| formula | space group | case | functional | enthalpy relative to the I41/amd phase [meV atom⁻¹] |
|---|---|---|---|---|
| LaVO4 | I4_1/a | at 1.5 GPa | PBEsol | 9.810 |